Calculated properties

Calculations on Cr at infinite dilution in 1T'-MoTe2 with r2SCAN+rVV10 (remark: it replaces Mo; with a chemical potential of -0.87 eV for the replaced atom) yield an E_sol relative to the pure solute element of -0.39 eV.
With r2SCAN, we obtain for Cu at infinite dilution in cubic Ti8ON7 (#225) (remark: it replaces Ti; with a chemical potential of -1.0 eV for the replaced atom) an E_sol relative to the pure solute element of 3.16 eV.
With r2SCAN, we obtain for Ga at infinite dilution in hexagonal Pd2Si (remark: it replaces Si; with a chemical potential of -1.28 eV for the replaced atom) an E_sol relative to the pure solute element of -1.31 eV.
With r2SCAN, we obtain for Zn at infinite dilution in orthorhombic ScNbB4 (#71) (remark: it replaces Sc; with a chemical potential of -3.29 eV for the replaced atom) an E_sol relative to the pure solute element of 1.23 eV.
Calculations on P at infinite dilution in tetragonal ordered Zr0.5Ti0.5N (#123) with r2SCAN (remark: it replaces N; with a chemical potential of -2.92 eV for the replaced atom) yield an E_sol relative to the pure solute element of 0.05 eV.
With r2SCAN, we obtain for Ag at infinite dilution in α-Hf (remark: it replaces Hf) an E_sol relative to the pure solute element of 0.48 eV, a ΔH_sol at saturation of 0.80 eV and a ΔV of -5.9 Å³ per solute atom.
Calculations on Cr at infinite dilution in tetragonal Hf3Si2 (#127) with r2SCAN (remark: it replaces Hf; with a chemical potential of -0.79 eV for the replaced atom) yield an E_sol relative to the pure solute element of 0.60 eV.
Calculations on Ag at infinite dilution in trigonal Ti6Sn2O (#164) with r2SCAN (remark: it replaces Sn; with a chemical potential of -1.06 eV for the replaced atom) yield an E_sol relative to the pure solute element of 0.44 eV.
Calculations on V at infinite dilution in orthorhombic HfMoN2 (#62) with r2SCAN (remark: it replaces Mo; with a chemical potential of 0.0 eV for the replaced atom) yield an E_sol relative to the pure solute element of -1.65 eV.
Calculations on Pd at infinite dilution in rhombohedral Mo6SbS8 (#148) with r2SCAN (remark: it replaces Sb; with a chemical potential of -0.11 eV for the replaced atom) yield an E_sol relative to the pure solute element of -0.46 eV.
With r2SCAN, we obtain for Cu at infinite dilution in filled beta-Mn-type Mo3Pd2N (remark: it replaces Pd; with a chemical potential of -0.17 eV for the replaced atom) an E_sol relative to the pure solute element of -0.16 eV.
Calculations on As at infinite dilution in 3R-CaSi2 with r2SCAN (remark: it replaces Si; with a chemical potential of -0.07 eV for the replaced atom) yield an E_sol relative to the pure solute element of -0.25 eV.
With r2SCAN, we obtain for Mn at infinite dilution in cubic Sc3In (remark: it replaces In; with a chemical potential of -1.46 eV for the replaced atom) an E_sol relative to the pure solute element of 0.10 eV.
With r2SCAN, we obtain for a dilute Cu solute in Nb3GaC (Cmcm) (remark: it replaces Ga; with a chemical potential of -1.14 eV for the replaced atom) an E_sol relative to the pure solute element of 0.17 eV.
With r2SCAN+rVV10, we obtain for Ge at infinite dilution in hexagonal Nb3Te4 (#176) (remark: it replaces Te; with a chemical potential of -0.85 eV for the replaced atom) an E_sol relative to the pure solute element of -0.04 eV.
Calculations on As at infinite dilution in tetragonal ScSbSe (#129) with r2SCAN (remark: it replaces Se; with a chemical potential of -1.79 eV for the replaced atom) yield an E_sol relative to the pure solute element of -1.13 eV.
With r2SCAN, we obtain for a dilute Co solute in η2-CuAl (C2/m) (remark: it replaces Cu; with a chemical potential of -0.32 eV for the replaced atom) an E_sol relative to the pure solute element of -0.80 eV.
With r2SCAN, we obtain for Mn at infinite dilution in tetragonal La9Ru4In5 (#139) (remark: it replaces In; with a chemical potential of -0.9 eV for the replaced atom) an E_sol relative to the pure solute element of 0.57 eV.
Calculations on Ru at infinite dilution in tetragonal SrAl4 (#139) with r2SCAN (remark: it replaces Al; with a chemical potential of -0.2 eV for the replaced atom) yield an E_sol relative to the pure solute element of -0.94 eV.
With r2SCAN, we obtain for Al at infinite dilution in orthorhombic Mn3B4 (#71) (remark: it replaces Mn; with a chemical potential of -0.86 eV for the replaced atom) an E_sol relative to the pure solute element of 0.27 eV.
Calculations on Cu at infinite dilution in monoclinic Mn2Co2Al7 (#12) with r2SCAN (remark: it replaces Co; with a chemical potential of -1.03 eV for the replaced atom) yield an E_sol relative to the pure solute element of -0.62 eV.
Calculations on a dilute Cu solute in In4SbAs3 (P-43m) with r2SCAN+rVV10 (remark: it replaces In; with a chemical potential of -0.4 eV for the replaced atom) yield an E_sol relative to the pure solute element of 1.35 eV.
With r2SCAN, we obtain for a dilute substitutional boron impurity at the carbon site in trigonal Mo2C (#162) (remark: with a chemical potential of -0.34 eV for the replaced atom) an E_sol relative to the pure solute element of -0.52 eV.
With r2SCAN, we obtain for a dilute substitutional boron impurity at the germanium site in orthorhombic BaNi2Ge2 (#62) (remark: with a chemical potential of -0.98 eV for the replaced atom) an E_sol relative to the pure solute element of -0.11 eV.
With r2SCAN, we obtain for a dilute Ge solute in ε-Cu3Sn (Pmmn) (remark: it replaces Sn; with a chemical potential of 0.0 eV for the replaced atom) an E_sol relative to the pure solute element of 0.11 eV.
Calculations on a dilute Al solute in Bi2Ir2O7 (Fd-3m) with r2SCAN (remark: it replaces Bi; with a chemical potential of -1.61 eV for the replaced atom) yield an E_sol relative to the pure solute element of -6.38 eV.
Calculations on Ca at infinite dilution in orthorhombic Mn3Sn2 (#62) with r2SCAN (remark: it replaces Mn; with a chemical potential of -0.1 eV for the replaced atom) yield an E_sol relative to the pure solute element of 0.35 eV.
With r2SCAN, we obtain for Ga at infinite dilution in η-W3Fe3N (remark: it replaces Fe; with a chemical potential of 0.0 eV for the replaced atom) an E_sol relative to the pure solute element of -0.68 eV.
Calculations on a dilute substitutional boron impurity at the carbon site in cubic TiC with r2SCAN (remark: with a chemical potential of -0.93 eV for the replaced atom) yield an E_sol relative to the pure solute element of 0.29 eV.
With r2SCAN, we obtain for a dilute Fe solute in α-Ta2C (P-3m1) (remark: it replaces Ta; with a chemical potential of -0.64 eV for the replaced atom) an E_sol relative to the pure solute element of 1.79 eV.
With r2SCAN, we obtain for Se at infinite dilution in hexagonal HfMn6Sn6 (#191) (remark: it replaces Sn; with a chemical potential of 0.0 eV for the replaced atom) an E_sol relative to the pure solute element of -0.78 eV.
With r2SCAN, we obtain for Sn at infinite dilution in hexagonal Ni2P (remark: it replaces P; with a chemical potential of -0.6 eV for the replaced atom) an E_sol relative to the pure solute element of 0.92 eV.